First-principles data

With hybrid DFT (HSE06), we obtain for a (010)-oriented surface of CaAs2 (Pnma) (film thickness 3.8 Å) a theoretical band gap of 0.95 eV. With HISS, we obtain for a (100)-oriented surface of Sc5GeTe5 (C2/m) (film thickness 18.1 Å) a theoretical band gap of 0.00 eV. Calculations on a two-dimensional (2D) nanosheet of TaSnPt2Se8 (Pm) (2-layer-thick film) with HSE06+D3(BJ) yield a theoretical band gap of 0.00 eV. Calculations on CaRhSn2 (Cmcm) with DFT (r2SCAN) yield a theoretical band gap of 0.00 eV. Calculations on Be3Mn4Si3O12S (P-43n) with hybrid DFT (HSE06) (remark: not the ground state) yield a theoretical band gap of 4.18 eV. Calculations on a (110)-oriented surface of BaZn (Pm-3m) (film thickness 5.6 Å) with vdW-DF-cx yield a theoretical band gap of 0.00 eV. Calculations on a (100)-oriented surface of Cu5Sn (Cmmm) (film thickness 7.6 Å) with DFT (PBEsol) yield a theoretical band gap of 0.00 eV. Measurements on bulk Cu5Sn (phase not stated) find a band gap of 0 eV (metallic, no gap). Calculations on Mg5Zr4 (I4/mmm) with r2SCAN+rVV10 yield a theoretical band gap of 0.00 eV. Calculations on a (100)-oriented surface of CaAgCuSi2 (I-4m2) (film thickness 8.2 Å) with DFT (LDA) yield a theoretical band gap of 0.00 eV. With DFT (r2SCAN), we obtain for ordered Hf0.5Zr0.5Cl4 (P2) a theoretical band gap of 4.04 eV. Calculations on Ti2TaSi4Ge2 (C2) with DFT (PBEsol) yield a theoretical band gap of 0.00 eV. Calculations on a two-dimensional (2D) nanosheet of ZrPt2S6 (C2/m) (2-layer-thick film) with r2SCAN+D3(BJ) (remark: doubtful: the cells may differ in a second way, such as a distortion that only some of them made, so their differences needn't come from the stated change) yield a theoretical band gap of 1.23 eV. Calculations on a (110)-oriented surface of BaSr2CrF8 (P-1) (film thickness 3.5 Å) with r2SCAN+rVV10 yield a theoretical band gap of 2.92 eV. Calculations on a film, in (110) orientation, of Au2Al (~8 Å thick, outermost Al replaced by Mg) with hybrid DFT (HSE06) yield a theoretical band gap of 0.00 eV. Calculations on Mg2BiSbN4 (Pmn21) with B3LYP yield a theoretical band gap of 2.09 eV. Calculations on In2GaNSb2 (P3m1) with DFT (r2SCAN) yield a theoretical band gap of 0.00 eV. Calculations on a (110)-oriented surface of Hf2NbGa (P4/mmm) (film thickness 4.9 Å) with hybrid DFT (HSE06) yield a theoretical band gap of 0.00 eV. With DFT (PBEsol), we obtain for Tl2PbI4 (C2/m) a theoretical band gap of 1.97 eV. With DFT (PBEsol), we obtain for CrB-type YGe (Cmcm) a theoretical band gap of 0.00 eV. Experiment gives it a band gap of 0 eV (metallic, no gap). With optB86b-vdW, we obtain for Pb2CdO2BrCl (P-1) a theoretical band gap of 2.23 eV. With DFT (PBEsol), we obtain for a (10-11) film of Co2PtNi2 (about 9 Å thick (on the ordered crystal's own axes)) a theoretical band gap of 0.00 eV. With hybrid DFT (HSE06), we obtain for Ba2Zn2SiSn (P-6m2) a theoretical band gap of 0.00 eV. Calculations on Ba6AlIn3O12 (Amm2) with hybrid DFT (HSE06) yield a theoretical band gap of 2.13 eV. Calculations on a (110)-oriented surface of InGa2AlO6 (C2/c) (film thickness 13.0 Å) with vdW-DF2 yield a theoretical band gap of 1.97 eV.